Simulation summary

Within PBE, ScNbO$_4$ (space group #115) is found to have a formation energy of -2.95 eV per atom. Within r2SCAN, NbW$_2$MoSe$_8$ (space group #44) (+2.25% (010) biaxial strain) (remark: doubtful) is found to have a density of states within about 0.4 eV of the Fermi level of 0.256 states/eV per atom. Within HSEsol, wurtzite CdSe (space group P63mc) is found to have a computed smallest direct gap of 1.604 eV. When it is measured, the band gap is 1.74 eV (α, 298 K). Within PW91, BiTaO$_4$ (space group #15) is found to have a formation energy of -2.36 eV per atom.